DFT results

Calculations on O6PbRaS (P312) with DFT (r2SCAN) yield a ρ of 6.791 g/cm³, a mean NN distance of 1.864 Å, an a-axis length of 5.233 Å, a c-axis length of 5.786 Å and an average nearest-neighbor distance at the 6-coordinate S site of 1.692 Å. Calculations on In4Ge2TeS (I-4) with hybrid DFT (HSE06) yield a ρ of 5.237 g/cm³, a mean NN distance of 2.654 Å, an a-axis length of 6.212 Å, a c-axis length of 12.56 Å, a Te–neighbour distance averaged over the 4 closest atoms of 2.897 Å and a S–neighbour distance averaged over the 4 closest atoms of 2.686 Å. Calculations on Ag2BiNi3 (P-6m2) with DFT (r2SCAN) yield a ρ of 9.901 g/cm³, a mean NN distance of 2.572 Å, an a-axis length of 5.149 Å, a c-axis length of 4.389 Å and an average nearest-neighbor distance at the 6-coordinate Ag site of 2.604 Å. With DFT (r2SCAN), we obtain for NaPbSb (P63mc) a ρ of 5.982 g/cm³, a mean NN distance of 3.076 Å, an a-axis length of 4.583 Å, a c-axis length of 10.74 Å and an average nearest-neighbor distance at the 7-coordinate Na site of 3.337 Å.